First-principles data

Formula & Symmetry & Functional & Remark & Mixing energy relative to CsRbAs3 and CsKAs3 in the Fmmm structure [meV per atom] \\
\hline
Cs2KRbAs6 & #42 & LDA & doubtful: the cell and its end members may not have kept one structure & 2.423 \\